LDA run on monolayer of SnSe isostructural with SnS, at +4% biaxial strain, relaxed from a polar start (remark: not checked against measurements) finished: valence band edge Ev relative to the vacuum above the top surface = -4.854 eV, vacuum-aligned CBM (top-side vacuum reference) = -3.894 eV
r2SCAN+rVV10 run on anti-aligned PtSe₂ bilayer in the AbC AcB registry, at -4% biaxial strain, sites lettered from the bottom, anions in capitals (remark: not checked against measurements) finished: E_VBM − E_vac (top-side vacuum, k at 0.23 of Γ→K) = -5.472 eV, contribution of layer 1 from the bottom to the valence band maximum = 55 %, contribution of layer 2 from the bottom to the valence band maximum = 45 %, conduction band edge at a fraction 0.73 of the path from Γ to K with respect to the vacuum level above the slab = -4.532 eV, proportion of the conduction-band-edge state localised in layer 1 from the bottom = 34 %, proportion of the conduction-band-edge state localised in layer 2 from the bottom = 66 %
HSE06 on r2SCAN+rVV10 geometries run on ML PtSe₂/ML Ga₂Se₃ vdW heterostructure (Ga₂Se₃ in the polar α-In₂Se₃ phase), 1×1 on 1×1 cells, the polar layer strained to fit, the polar layer's dipole away from PtSe2, which lies on its sixfold side (remark: not checked against measurements) finished: Ev(Γ) vs. top-surface vacuum level = -6.109 eV, contribution of layer 1 from the bottom to the valence band maximum = 0.00 %, contribution of layer 2 from the bottom to the valence band maximum = 100 %, conduction band minimum at M relative to the top vacuum level = -4.731 eV, proportion of the conduction-band-edge state localised in layer 1 from the bottom = 95 %, proportion of the conduction-band-edge state localised in layer 2 from the bottom = 5 %
rev-vdW-DF2 with spin-orbit coupling run on 3-layer stack of InSe in AbbA CaaC AbbA stacking, sites lettered from the bottom, anions in capitals (remark: not checked against measurements) finished: E_VBM − E_vac (top-side vacuum, k at 0.15 of Γ→K) = -5.675 eV, contribution of layer 1 from the bottom to the valence band maximum = 26 %, contribution of layer 2 from the bottom to the valence band maximum = 47 %, contribution of layer 3 from the bottom to the valence band maximum = 26 %, conduction band minimum at Γ relative to the top vacuum level = -4.970 eV, proportion of the conduction-band-edge state localised in layer 1 from the bottom = 33 %
rev-vdW-DF2 run on stack of MoS2, WS2 and WS2 (bottom to top) in AbA BcB AbA stacking, sites lettered from the bottom, anions in capitals, strained to a common lattice (remark: not checked against measurements) finished: valence band edge Ev relative to the vacuum above the top surface = -5.406 eV, vacuum-aligned CBM (top-side vacuum reference) = -4.396 eV
PBEsol with spin-orbit coupling run on monolayer of SnTe isostructural with SnS, at +2% strain along the armchair axis with the other axis held, relaxed from a polar start (remark: not checked against measurements) finished: valence band maximum relative to the vacuum above (at 0.80 of the way from Γ to X) = -4.023 eV, conduction band edge at a fraction 0.83 of the path from Γ to Y with respect to the vacuum level above the slab = -3.637 eV
optB86b-vdW run on a 5-layer stack of WS2 in AbA CaC AbA CaC AbA stacking, sites lettered from the bottom, anions in capitals (remark: not checked against measurements) finished: valence band edge Ev relative to the vacuum above the top surface = -5.354 eV, vacuum-aligned CBM (top-side vacuum reference) = -4.239 eV
optB86b-vdW run on AbC BcA-stacked parallel SnSe₂-on-HfSe₂ heterobilayer, sites lettered from the bottom, anions in capitals, strained to a common lattice (remark: not checked against measurements) finished: valence band edge Ev relative to the vacuum above the top surface = -5.836 eV, vacuum-aligned CBM (top-side vacuum reference) = -5.410 eV
LDA run on a 5-layer stack of BN in Ab Bc Cb Bc Ca stacking, sites lettered from the bottom, anions in capitals (remark: not checked against measurements) finished: valence band edge Ev relative to the vacuum above the top surface = -5.835 eV, vacuum-aligned CBM (top-side vacuum reference) = -1.881 eV
rev-vdW-DF2 run on bilayer heterostructure of H-WSTe atop WSe₂ (stacking sequence AbA CaC, Te-W-S with Te at the interface), sites lettered from the bottom, anions in capitals, strained to a common lattice (remark: not checked against measurements) finished: valence band edge Ev relative to the vacuum above the top surface = -6.000 eV, vacuum-aligned CBM (top-side vacuum reference) = -5.080 eV
r2SCAN+rVV10 run on a 5-layer stack of MoS2 in AbA BcB CbC BcB CbC stacking, sites lettered from the bottom, anions in capitals (remark: not checked against measurements) finished: Ev(Γ) vs. top-surface vacuum level = -5.534 eV, contribution of layer 1 from the bottom to the valence band maximum = 5 %, contribution of layer 2 from the bottom to the valence band maximum = 26 %, contribution of layer 3 from the bottom to the valence band maximum = 38 %, contribution of layer 4 from the bottom to the valence band maximum = 25 %, contribution of layer 5 from the bottom to the valence band maximum = 5 %
rev-vdW-DF2 with spin-orbit coupling run on an antiparallel bilayer of SnS2 on ZrS2 in AbC BaC stacking, sites lettered from the bottom, anions in capitals, strained to a common lattice (remark: not checked against measurements) finished: Ev(Γ) vs. top-surface vacuum level = -6.617 eV, contribution of layer 1 from the bottom to the valence band maximum = 99 %, contribution of layer 2 from the bottom to the valence band maximum = 1 %, conduction band minimum at M relative to the top vacuum level = -5.613 eV, proportion of the conduction-band-edge state localised in layer 1 from the bottom = 71 %, proportion of the conduction-band-edge state localised in layer 2 from the bottom = 29 %